Computed values

SiO2 on Si3N4, N atom (bonded to 1 H at 1.01 Å and 2 Si at 1.71 to 1.74 Å; 2.9 Å into the amorphous Si3N4 from the interface) in a stack / r2SCAN ΔSCF on HSE06 geometries (remark: atoms' shifts narrowly missed their lab check; one small model of the interface) / N 1s BE shift (reference: mean peak position inside the amorphous Si3N4 film) 0.41 eV